Computed values

crystal; space group; system; method; energy of substitution [eV]
La₆CoZn₂; No. 189; Cd(Zn) defect, 1 in 6; r²SCAN; -0.21